Calculated properties

According to r2SCAN+rVV10, Pr₂MnN₃ in No. 71 has a surface energy γ of the lowest-energy face in its most stable termination of 1.22 J/m^2 and an electron work function for the energetically most favorable surface orientation and termination of 3.06 eV.